Calculated properties

The etch step (*Si)GeBr3 + H2O(g) → *SiH + GeBr3(OH)(g) (H2O breaking the last Ge-Si back bond) on Si(111), with one H on each top Si atom (1.15 nm² cell) was studied in r²SCAN+rVV10, where its zero-point correction to the activation barrier (from the adsorbed state) equals -0.09 eV, its zero-point correction to the transition-state energy (relative to the separated reactants) equals -0.05 eV, its zero-point correction to the adsorption energy before reaction equals 0.05 eV and its zero-point correction to the reaction energy (from the separated reactants to the separated products) equals -0.03 eV.
The etch step (*O)3Si(CH3) + H2O(g) → (*O)2Si(CH3)(OH) + *OH (H2O breaking the Si-O back bond) on OH-terminated SiO2(101) (α-cristobalite, single silanols, 4.9 OH nm⁻²) (1.63 nm² cell) was studied in r²SCAN+rVV10, where its zero-point correction to the activation barrier (from the adsorbed state) equals -0.09 eV, its zero-point correction to the transition-state energy (relative to the separated reactants) equals 0.00 eV, its zero-point correction to the adsorption energy before reaction equals 0.08 eV and its zero-point correction to the reaction energy (from the separated reactants to the product) equals 0.08 eV.
The reaction Ge2H6(g) → Ge2H5* + H* (dissociative adsorption) at the two atoms of one dimer (bare Ge and bare Ge) on clean (001) surface of silicon with 2×1 periodicity (2.36 nm² cell) was studied in r²SCAN+rVV10, where its zero-point correction to the activation barrier (from the adsorbed state) equals -0.06 eV, its zero-point correction to the transition-state energy (relative to the separated reactants) equals -0.06 eV, its zero-point correction to the adsorption energy before reaction equals 0.00 eV and its zero-point correction to the reaction energy (from the separated reactants to the product) equals 0.01 eV.
The reaction SiH3Cl(g) → SiH2Cl* + H* (dissociative adsorption) at neighbouring atoms of two dimers in one row (bare Ge and bare Ge) on clean Ge(001)-2×1 (2.56 nm² cell) was studied in r²SCAN+rVV10, where its zero-point correction to the activation barrier (from the adsorbed state) equals -0.05 eV, its zero-point correction to the transition-state energy (relative to the separated reactants) equals -0.04 eV, its zero-point correction to the adsorption energy before reaction equals 0.01 eV and its zero-point correction to the reaction energy (from the separated reactants to the product) equals 0.02 eV.